We ran MACE-MPA-0 (machine-learned potential) on InBPSb [R3m] (remark: without LO-TO splitting) and found that its highest Γ-point phonon frequency is 522 1/cm.

When Rb₂PdO₂ [Immm] is calculated with DFT-r2SCAN (remark: without LO-TO splitting), the highest Γ-point phonon frequency is 506 1/cm.